Mn6BSi2 (P-62m), FM spin arrangement; DFT (r2SCAN); calculated band gap: 0.0 eV